{"formula": "Ni2Si", "sg": "Pnma", "case": "randomly placed Ni atoms on Si sites, 12.0 per 100 lattice sites, or 36% of the Si sites, begun with parallel moments, atoms at rest, averaged over directions, two spin channels in parallel", "xc": "PBEsol + Kubo-Greenwood", "remark": "spin mixing could raise it; a cell changed shape, which a film might not allow", "ρ_res [μΩ·cm]": 61.1, "specific residual resistivity of the defects ρ0/c [μΩ cm per % of sites]": 5.1}
{"formula": "alpha-aluminum oxide", "sg": "R3̄c", "case": "O–Ga defect pair (Oᵢ–Ga_{Al}), charge +1, spin 1/2, about C1 symmetry, nucleus: Ga with 5 O at 1.82 to 2.07 Å, part of the defect, 2.5 Å from the atom with the most spin", "xc": "HSE06", "remark": "the isotropic part lacks core polarization", "⁶⁹Ga A-tensor eigenvalue of least magnitude [MHz]": -9.73, "⁶⁹Ga principal hyperfine coupling constant (second largest in magnitude) [MHz]": -10.9, "largest-magnitude principal value of the ⁶⁹Ga hyperfine tensor [MHz]": -12.5}
{"formula": "the reaction Pt(CH3)3(Cp)* → Pt(cyclo[CCHCHCHCH])(CH3)3* + H* on Si-terminated PtSi(011) (axes b < a < c) precovered with 3.8 CH3 per nm²", "case": "1.58 nm² cell", "xc": "harmonic transition-state theory on RPBE//rev-vdW-DF2", "remark": "may be too fast, as any rise to the separated fragments isn't counted; the reactant is unbound in this method, so this means little", "log10(kf/s⁻¹) at 200 °C": 2.6, "log10(kf/s⁻¹) at 300 °C": 4.6, "log10(kf/s⁻¹) at 400 °C": 6.0}
{"formula": "a-InZnO (In:Zn = 1:1)", "case": "Zn atom (neighbours O at 1.85, 1.86, 2.13 and 2.15 Å; nearest metal Zn at 2.77 Å; 2.11 Å from the defect) at an O vacancy (charge +2; the missing O was bonded to 1 In and 2 Zn; nearest metals Zn at 2.0 Å, Zn at 2.1 Å, In at 2.2 Å, Zn at 3.4 Å and Zn at 3.6 Å)", "xc": "HSE06 ΔSCF on r²SCAN geometries", "remark": "not checked against measurements; a learned potential made the glass; without the cell's charged background, about 0.2 eV higher per unit of positive charge", "Zn 2p XPS binding energy shift vs. the mean over Zn atoms in the defect-free film [eV]": 0.27}